Simulation summary

cassiterite (SnO₂), under 4.5 GPa pressure | DFT (LDA) | min. optical phonon freq. at Γ (imag. as negative): 71.41 1/cm
NbRuNiAl in I4̄m2, under 4 GPa pressure | hybrid DFT (HSE06) | min. optical phonon freq. at Γ (imag. as negative): 163.1 1/cm
TiPt₂In in P4/mmm, in the ScPt₂In lattice | DFT (PBEsol) | min. optical phonon freq. at Γ (imag. as negative): 72.66 1/cm
In₄GaBSb₆ in C222 | PET-OMat-S (machine-learned potential) | min. optical phonon freq. at Γ (imag. as negative): 37.91 1/cm
SrCaWMoO₈ in I4̄ | DFT (PBEsol) | min. optical phonon freq. at Γ (imag. as negative): 80.76 1/cm | ⟨ε∞⟩: 3.838 | static refractive index n(0) averaged over directions: 1.959 | optical anisotropy Δn (ne − no): 0.013
In2AlP3 in P3m1 | DFT (r2SCAN) | min. optical phonon freq. at Γ (imag. as negative): 52.13 1/cm | directionally averaged lattice thermal conductivity κL at 300 K: 33.43 W/m·K | basal-plane (⊥ c) lattice thermal conductivity at T = 300 K: 36.55 W/m·K | lattice thermal conductivity κL along c at 300 K: 27.19 W/m·K | average κL at 300 K (isotopically pure): 33.56 W/m·K
GeSi₂C₃ in P3m1, in the TiSi₂C₃ lattice | DFT (r2SCAN) | min. optical phonon freq. at Γ (imag. as negative): 117.5 1/cm | ⟨ε∞⟩: 7.035 | static refractive index n(0) averaged over directions: 2.652 | optical anisotropy Δn (ne − no): 0.070
Ru₃PtAl₄ in Pmmm | DFT (PBEsol) | min. optical phonon freq. at Γ (imag. as negative): 101.2 1/cm | e-ph coupling constant: 0.275 | electronic mean free path at T = 300 K: 12.12 nm